HSE predicts that orthorhombic Ba8Cu3In4N5 in Immm, no. 71 has a theoretical band gap with spin-orbit coupling of 0.00 eV. r²SCAN predicts that MnNiIr2 in P4/mmm has a theoretical band gap with spin-orbit coupling of 0.00 eV.